Simulation summary

Calculations on the (11$\bar{2}$0) face of Co$_{4}$PtNi$_{3}$ (R3m, #160) (t$_{film}$ = 3.8 Å) with DFT (PBEsol) yield a vacuum work function of 4.73 eV.
Calculations on the (110) surface of PtAg (P4/nmm) (5.9 Å film) with DFT (PBEsol) yield a vacuum work function of 5.01 eV.
With HSE06 hybrid DFT, we obtain for the (110) face of RhCo (P4/mmm, #123) (t$_{film}$ = 9.2 Å) (remark: doubtful: the run may have ended in a false, metastable or unconverged electronic or spin state) a vacuum work function of 4.51 eV.
Calculations on the (110) face of V$_{2}$WFe (Fm$\bar{3}$m, #225) (t$_{film}$ = 4.2 Å) with HSE12 yield a vacuum work function of 4.65 eV.
Calculations on the (101) surface of Ti4IrRh (P4/mmm) (11.6 Å film) with r2SCAN meta-GGA yield a vacuum work function of 3.29 eV.
With r2SCAN+rVV10, we obtain for the (100) face of ScNiSi$_{3}$ (Cmmm, #65) (t$_{film}$ = 7.6 Å) a vacuum work function of 4.71 eV.
Calculations on the (110) face of Y$_{2}$IrIn (P4/mmm, #123) (t$_{film}$ = 12.1 Å) with vdW-DF3-opt1 yield a vacuum work function of 3.65 eV.
With DFT-LDA, we obtain for the (100) face of LaGa$_{3}$Al (I4mm, #107) (t$_{film}$ = 6.7 Å) a vacuum work function of 4.17 eV.
With HSEsol, we obtain for the (10$\bar{1}$1) face of Ta$_{6}$NbCo$_{6}$ (R$\bar{3}$m, #166) (t$_{film}$ = 8.4 Å) a vacuum work function of 4.30 eV.
Calculations on the (100) face of TaMnPt$_{2}$ (I4/mmm, #139) (t$_{film}$ = 3.9 Å) with HSE03 yield a vacuum work function of 4.69 eV.
With HSE06 hybrid DFT, we obtain for the (10$\bar{1}$0) face of BaCu$_{2}$Al (R$\bar{3}$m, #166) (t$_{film}$ = 7.4 Å) a vacuum work function of 3.38 eV.
With rev-vdW-DF2, we obtain for the (100) surface of CaRhBi2 (P4/nmm) (9.0 Å film) a vacuum work function of 3.81 eV.
With r2SCAN meta-GGA, we obtain for the (100) face of Sc$_{2}$Se (Pnma, #62) (t$_{film}$ = 7.2 Å) a vacuum work function of 3.46 eV.
With r2SCAN meta-GGA, we obtain for the (10$\bar{1}$0) face of CoCuSn$_{6}$ (R$\bar{3}$, #148) (t$_{film}$ = 7.0 Å) a vacuum work function of 4.21 eV.
Calculations on the (11-20) surface of TaAlN2 (P3m1) (7.8 Å film) with HSE06 hybrid DFT yield a vacuum work function of 3.32 eV.
With HSEsol, we obtain for the (010) surface of MnCoAlB2 (Amm2) (8.7 Å film) a vacuum work function of 4.98 eV.
Calculations on a thin (100)-oriented layer of Rh$_{3}$Pt$_{7}$ (~14 Å thick ({110} of the parent cubic lattice)) with r2SCAN meta-GGA yield a vacuum work function of 4.87 eV.
With HSE06 hybrid DFT, we obtain for the (110) surface of TaIr (P4/mmm) (6.0 Å film) a vacuum work function of 4.78 eV.
Calculations on a sheet of HfZrSn2Se8 with rSCAN yield a vacuum work function of 6.23 eV.
With r2SCAN+SOC, we obtain for the (110) face of MoRh (P4/mmm, #123) (t$_{film}$ = 5.8 Å) a vacuum work function of 4.51 eV.
Calculations on the (10$\bar{1}$1) face of Ag$_{3}$Ga$_{2}$ (R$\bar{3}$, #148) (t$_{film}$ = 12.0 Å) with r2SCAN meta-GGA yield a vacuum work function of 4.39 eV.
Calculations on the (101) surface of PtGaSi (P4/nmm) (10.1 Å film) with DFT (PBEsol) yield a vacuum work function of 4.78 eV.
Calculations on the (110) face of MgRh$_{2}$Si (Fm$\bar{3}$m, #225) (t$_{film}$ = 6.3 Å) with DFT (PBEsol) yield a vacuum work function of 4.31 eV.
Calculations on a (001) film of Au2Ag8Zn (about 12 Å thick (on the ordered crystal's own axes), with Mg for the outermost Ag) with DFT (PBEsol) yield a vacuum work function of 3.69 eV.